Compound	Space group	Functional	Calculated band gap [eV]
CaAl$_{2}$O$_{4}$	P2$_{1}$/m	HSE06 hybrid DFT	6.91